DFT results

Within r2SCAN with HSE06 band edges, cerium replacing yttrium in YAG (Y3Al5O12) (chemical potentials referenced to the elemental phases) (remark: not checked against measurements) is found to have a formation energy with Fermi level in mid gap of 0.58 eV and a most stable charge with Fermi level in mid gap of 1 e.

Sr on Ga's site in Ga7AlAs8 (F-43m) (an ordered alloy, on the 24g site with 4 As neighbours at a mean 2.46 Å, with the pure elements as reservoirs) was studied in r2SCAN with HSE06 band edges (remark: not converged with the cell's size; not checked against measurements), where its formation energy with Fermi level in mid gap equals 1.05 eV and its most stable charge with Fermi level in mid gap equals -1 e.

Be on Al's site in Al8SbAs7 (F-43m) (an ordered alloy, on the 16e site with 3 As + 1 Sb neighbours at a mean 2.49 Å, with the pure elements as reservoirs) was studied in rev-vdW-DF2 with HSE06 band edges (remark: not checked against measurements), where its formation energy with Fermi level in mid gap equals 0.68 eV and its most stable charge with Fermi level in mid gap equals -1 e.

Chromium replacing aluminum in ordered Ga0.25Al0.75P (P-43m) (ordered compound, μi set to the pure elements) was studied in DFT-HSE06 (remark: a hybrid suits this metal reservoir poorly; not checked against measurements), where its formation energy with Fermi level in mid gap equals 1.93 eV, its most stable charge with Fermi level in mid gap equals 0.00 e, its formation energy with Fermi level at valence band top (charge +1) equals 1.48 eV, its formation energy with Fermi level at valence band top (charge 0) equals 1.93 eV and its formation energy with Fermi level at valence band top (charge -1) equals 3.21 eV.

Ru on Zn's site in MgZn7Se8 (F-43m) (an ordered alloy, on the 4b site with 4 Se neighbours at a mean 2.47 Å, with the pure elements as reservoirs) was studied in r2SCAN with HSE06 band edges (remark: not checked against measurements), where its formation energy with Fermi level in mid gap equals 3.31 eV and its most stable charge with Fermi level in mid gap equals 0.00 e.

Within rev-vdW-DF2 with HSE06 band edges, interstitial Cr in Ge4SeS3 (P-1) (an ordered alloy, with the pure elements as reservoirs) (remark: a lower state may be missing; not checked against measurements) is found to have a formation energy with Fermi level in mid gap of 1.48 eV and a most stable charge with Fermi level in mid gap of 0.00 e.

Iron replacing zinc in ordered Mg0.5Zn0.5Se (P-4m2) (ordered compound, μi set to the pure elements) was studied in DFT-HSE06 (remark: a hybrid suits this metal reservoir poorly; not checked against measurements), where its formation energy with Fermi level in mid gap equals 0.38 eV, its most stable charge with Fermi level in mid gap equals 0.00 e, its formation energy with Fermi level at valence band top (charge +1) equals -0.21 eV and its formation energy with Fermi level at valence band top (charge 0) equals 0.38 eV.

Within rev-vdW-DF2 with HSE06 band edges, germanium replacing aluminum in luzonite Ga0.75Al0.25As (P-43m) (ordered compound, μi set to the pure elements) (remark: not checked against measurements) is found to have a formation energy with Fermi level in mid gap of 1.30 eV and a most stable charge with Fermi level in mid gap of 1 e.

Strontium replacing aluminum in AlSb (chemical potentials referenced to the elemental phases) was studied in DFT-HSE06 (remark: not checked against measurements), where its formation energy with Fermi level in mid gap equals 0.73 eV, its most stable charge with Fermi level in mid gap equals -1 e, its formation energy with Fermi level at valence band top (charge 0) equals 1.05 eV and its formation energy with Fermi level at valence band top (charge -1) equals 1.61 eV.

Gadolinium replacing bismuth in rhombohedral Bi2Se3 (chemical potentials referenced to the elemental phases) was studied in DFT-HSE06 (remark: the guest's 4f shell is frozen; not checked against measurements), where its formation energy with Fermi level in mid gap equals -4.26 eV, its most stable charge with Fermi level in mid gap equals 0.00 e and its formation energy with Fermi level at valence band top (charge 0) equals -4.26 eV.

Gadolinium replacing scandium in cubic Sc2O3 (Ia-3) (Wyckoff 24d, CN = 6 (O), d_avg = 2.12 Å, μi = μi(elemental phase)) was studied in DFT-HSE06 (remark: a hybrid suits this metal reservoir poorly; the guest's 4f shell is frozen; not checked against measurements), where its formation energy with Fermi level in mid gap equals 0.97 eV, its most stable charge with Fermi level in mid gap equals 0.00 e and its formation energy with Fermi level at valence band top (charge 0) equals 0.97 eV.

Within DFT-HSE06, a nickel interstitial in ordered AlSb0.75As0.25 (P-43m) (ordered compound, μi set to the pure elements) (remark: a lower state may be missing; a hybrid suits this metal reservoir poorly; not checked against measurements) is found to have a formation energy with Fermi level in mid gap of 0.85 eV, a most stable charge with Fermi level in mid gap of 1 e, a formation energy with Fermi level at valence band top (charge +1) of 0.14 eV and a formation energy with Fermi level at valence band top (charge 0) of 0.88 eV.

Within r2SCAN with HSE06 band edges, Nb on Al's site in CuAu-ordered GaAlAs2 (P-4m2) (an ordered alloy, with the pure elements as reservoirs) (remark: not checked against measurements) is found to have a formation energy with Fermi level in mid gap of 2.05 eV and a most stable charge with Fermi level in mid gap of 0.00 e.

Yttrium replacing aluminum in ordered AlSb0.5As0.5 (P-4m2) (ordered compound, μi set to the pure elements) was studied in rev-vdW-DF2 with HSE06 band edges (remark: not checked against measurements), where its formation energy with Fermi level in mid gap equals -0.09 eV and its most stable charge with Fermi level in mid gap equals 0.00 e.

Within rev-vdW-DF2 with HSE06 band edges, rhenium replacing cadmium in cadmoselite (CdSe) (chemical potentials referenced to the elemental phases) (remark: not checked against measurements) is found to have a formation energy with Fermi level in mid gap of 3.82 eV and a most stable charge with Fermi level in mid gap of 1 e.

Within rev-vdW-DF2 with HSE06 band edges, gadolinium replacing molybdenum in 2H-MoSe2 (chemical potentials referenced to the elemental phases) (remark: the guest's 4f shell is frozen; not checked against measurements) is found to have a formation energy with Fermi level in mid gap of 0.13 eV and a most stable charge with Fermi level in mid gap of -2 e.

Pd on In's site in InAl3P4 (P-43m) (an ordered alloy, with the pure elements as reservoirs) was studied in rev-vdW-DF2 with HSE06 band edges (remark: not checked against measurements), where its formation energy with Fermi level in mid gap equals 1.73 eV and its most stable charge with Fermi level in mid gap equals -1 e.

Lithium replacing barium in tetragonal BaTiO3 (chemical potentials referenced to the elemental phases) was studied in DFT-HSE06 (remark: the perfect host is probably unstable at 0 K; not checked against measurements), where its formation energy with Fermi level in mid gap equals 3.60 eV, its most stable charge with Fermi level in mid gap equals -1 e, its formation energy with Fermi level at valence band top (charge +1) equals 3.91 eV and its formation energy with Fermi level at valence band top (charge -1) equals 5.27 eV.

Within r2SCAN with HSE06 band edges, rhenium replacing boron in Al7BN8 (Cm) (ordered compound, μi set to the pure elements) (remark: not checked against measurements) is found to have a formation energy with Fermi level in mid gap of 3.53 eV and a most stable charge with Fermi level in mid gap of 1 e.

Within r2SCAN with HSE06 band edges, beryllium replacing zinc in zinc-blende ZnS (F-43m) (chemical potentials referenced to the elemental phases) (remark: not checked against measurements) is found to have a formation energy with Fermi level in mid gap of -0.26 eV and a most stable charge with Fermi level in mid gap of 0.00 e.

Erbium replacing bismuth in BiSbTe3 (P2/m) (ordered compound, μi set to the pure elements) was studied in r2SCAN+rVV10 with HSE06 band edges (remark: an unsure finite-size correction; the guest's 4f shell is frozen; not checked against measurements), where its formation energy with Fermi level in mid gap equals -3.19 eV and its most stable charge with Fermi level in mid gap equals 0.00 e.

A platinum interstitial in B-Nb2O5 (chemical potentials referenced to the elemental phases) was studied in rev-vdW-DF2 with HSE06 band edges (remark: a lower state may be missing; an unsure finite-size correction; not checked against measurements), where its formation energy with Fermi level in mid gap equals 0.94 eV and its most stable charge with Fermi level in mid gap equals 4 e.

Within DFT-HSE06, barium replacing hafnium in ordered Hf0.5Zr0.5O2 (Cmmm) (chemical potentials referenced to the elemental phases) (remark: a hybrid suits this metal reservoir poorly; not checked against measurements) is found to have a formation energy with Fermi level in mid gap of 6.03 eV, a most stable charge with Fermi level in mid gap of -2 e and a formation energy with Fermi level at valence band top (charge -2) of 11.38 eV.

A gold interstitial in HfSiO4 (I41/amd) (chemical potentials referenced to the elemental phases) was studied in r2SCAN with HSE06 band edges (remark: a lower state may be missing; not checked against measurements), where its formation energy with Fermi level in mid gap equals 7.16 eV and its most stable charge with Fermi level in mid gap equals 1 e.